Simulation summary

We ran SOGGA on Sn2F3Br (Cmcm, no. 63) and found that its theoretical minimum direct band gap is 2.707 eV.